{"formula": "AuIn3As2Te2", "sg": "P-4m2", "xc": "r2SCAN", "magnetic moment per atom [μB/atom]": 0.00}
{"formula": "ordered In0.25Ga0.75Te", "sg": "P3m1", "xc": "r2SCAN+rVV10", "volume per atom [A^3/atom]": 31.9}
{"formula": "Ba2LaTaO6", "sg": "P2_1/c", "xc": "r2SCAN", "magnetic moment per atom [μB/atom]": 0.00}
{"formula": "InGa2Al3As6", "sg": "P31m", "xc": "r2SCAN", "mass per unit volume [g/cm^3]": 4.59, "E_hull (compound itself excluded from the hull) [meV per atom]": 14, "cohesive energy (E_coh) [eV/atom]": 3.52}
{"formula": "ZnSi2N2", "sg": "P-3m1", "xc": "r2SCAN", "magnetic moment per atom [μB/atom]": 0.00}
{"formula": "(100) LiMg4RhF12 surface", "sg": "I4_1md", "xc": "r2SCAN", "surface energy [J/m^2]": 0.67}
{"formula": "Pb26BeS27", "sg": "I4/mmm", "xc": "r2SCAN+rVV10", "mass per unit volume [g/cm^3]": 7.44, "E_hull (compound itself excluded from the hull) [meV per atom]": 49, "cohesive energy (E_coh) [eV/atom]": 3.73}
{"formula": "Ca5As3", "sg": "P6_3/mcm", "xc": "r2SCAN+rVV10", "formation energy per atom [eV/atom]": -1.32}
{"formula": "Ba2OsO6", "sg": "Fm-3m", "xc": "r2SCAN", "volume per atom [A^3/atom]": 15.4}
{"formula": "Ti6CN5", "sg": "C2/m", "xc": "RPBE", "DFT-RPBE adsorption energy E_ads of N [eV]": 0.11}
{"formula": "VS2", "sg": "R-3m", "xc": "r2SCAN+rVV10", "magnetic moment per atom [μB/atom]": 0.33}
{"formula": "(310) La5Y3O12 surface", "sg": "P1", "xc": "r2SCAN", "surface energy [J/m^2]": 1.04}
{"formula": "AgTa3O8", "sg": "Ibam", "xc": "r2SCAN", "formation energy per atom [eV/atom]": -2.73}
{"formula": "NaB4C2N3", "sg": "C2/c", "xc": "r2SCAN", "formation energy per atom [eV/atom]": -0.89}
{"formula": "CsCu5AuP2", "sg": "P4/mmm", "xc": "r2SCAN", "volume per atom [A^3/atom]": 18.9}
{"formula": "Ta3Nb2C5", "sg": "I4/mmm", "xc": "r2SCAN", "formation energy per atom [eV/atom]": -0.67}